According to mBEEF, the (010) Sc5HfZn6 surface (Cmmm, orthorhombic) (d_slab = 20.9 Å) has a work function of 3.89 eV. At the HSE level, the (110) surface of V8Au (I4/mmm) (12.5 Å film) shows a work function of 4.63 eV. According to HSE, the (11-20) Mn4NiAuN2 surface (P-6m2, hexagonal) (d_slab = 5.6 Å) (remark: doubtful) has a work function of 4.03 eV. At the BEEF-vdW level, the (100) HfCoSi surface (P4/nmm, tetragonal) (d_slab = 7.4 Å) shows a work function of 4.26 eV. According to vdW-DF3-opt1, the (111) Se surface (Pm-3m, cubic) (d_slab = 12.9 Å) has a work function of 5.26 eV. Measurements on Se (grey, P3121) find a work function of 5.9 eV. At the r²SCAN level, the (001) Ba4AgGe surface (C2/c, monoclinic) (d_slab = 6.2 Å) shows a work function of 2.41 eV. According to r²SCAN+rVV10, the (100) surface of Ni4Cu3Zn (I4/mmm) (4.0 Å film) (remark: doubtful: the cells may be in different spin or electronic states, so their differences needn't come from the stated change) has a work function of 4.80 eV. At the HSE level, the (001) ZrNbO4 surface (C2/m, monoclinic) (d_slab = 12.8 Å) (remark: doubtful: a missing or small moment may come from starting with too little spin, or none) shows a work function of 2.24 eV. At the GGA-PBEsol level, the (100) CaMg5Ag2 surface (Immm, orthorhombic) (d_slab = 7.2 Å) shows a work function of 3.42 eV. At the r²SCAN level, the (010) NaNiO2 surface (P2_1/c, monoclinic) (d_slab = 7.5 Å) shows a work function of 3.81 eV. According to GGA-PBEsol, the (11-20) CuZnAs surface (P6_3mc, hexagonal) (d_slab = 6.2 Å) has a work function of 5.00 eV. At the BEEF-vdW level, a (010)-cut slab of CaAuZn2 (ca. 10 Å thick, in the ordered crystal's own setting, outermost Ca sites occupied by Li) shows a work function of 3.88 eV. At the r²SCAN+SOC level, the (11-20) surface of Ti2GaC MAX phase (P63/mmc) (7.6 Å film) shows a work function of 3.07 eV. According to HSE12+SOC, a (001)-cut slab of AuAg4 (slab thickness ca. 10 Å, Miller indices {100} in the underlying cubic lattice, Li substitution at the outermost Ag positions) has a work function of 2.84 eV. According to DFT-LDA, the (001) surface of VAl12 (Im-3) (7.5 Å film) has a work function of 4.21 eV. According to optB88-vdW, the (010) Ni3AsS surface (Pmc2_1, orthorhombic) (d_slab = 12.9 Å) has a work function of 4.86 eV. According to GGA-PBEsol, the (10-10) surface of La2Rh3Ge (P63/mmc) (9.7 Å film) has a work function of 2.98 eV. According to r²SCAN+SOC, the (110) Hf5Pd3 surface (P4/mmm, tetragonal) (d_slab = 11.4 Å) has a work function of 3.88 eV. According to r²SCAN, the (0001) surface of SmOF (R-3m) (12.8 Å film) has a work function of 4.99 eV. According to HSE, a (100)-cut slab of Ni2AuGa (ca. 9 Å thick, in the ordered crystal's own setting, outermost Ni sites occupied by Co) (remark: doubtful) has a work function of 4.00 eV. At the WC level, the (010) CoCu3 surface (C2/m, monoclinic) (d_slab = 6.1 Å) shows a work function of 4.32 eV. At the r²SCAN+SOC level, the (100) surface of TaPd3 (Pmmn) (6.8 Å film) shows a work function of 4.78 eV. According to GGA-PBEsol, a (100)-cut slab of ScAu8Ag2 (ca. 14 Å thick, in the ordered crystal's own setting, outermost Ag sites occupied by Zn) has a work function of 4.45 eV. At the r²SCAN+SOC level, the (10-10) LuRhSn surface (P-62m, hexagonal) (d_slab = 13.0 Å) shows a work function of 3.88 eV. According to r²SCAN+rVV10, the (101) surface of Co5CuGa4 (P4/mmm) (11.1 Å film) has a work function of 4.28 eV. According to HSEsol, the (110) RuPt surface (P4/nmm, tetragonal) (d_slab = 3.8 Å) has a work function of 5.47 eV. At the DFT-LDA level, the (110) CaYAuSn surface (F-43m, cubic) (d_slab = 12.9 Å) shows a work function of 3.66 eV. According to HSE, the (110) TiTaCo2 surface (P4/mmm, tetragonal) (d_slab = 4.0 Å) has a work function of 4.19 eV. At the r²SCAN level, the (110) TaRu5Si4 surface (P4/mmm, tetragonal) (d_slab = 8.2 Å) shows a work function of 4.78 eV. At the optB86b-vdW level, the (010) TaW2Mo surface (Imm2, orthorhombic) (d_slab = 6.7 Å) shows a work function of 4.90 eV. According to r²SCAN, the (10-10) LaMn3Ge2 surface (P6_3/mmc, hexagonal) (d_slab = 10.5 Å) (remark: doubtful: the cell isn't fully relaxed) has a work function of 4.18 eV. At the HSE level, the (110) LaAgZn2 surface (Fm-3m, cubic) (d_slab = 9.7 Å) shows a work function of 3.45 eV.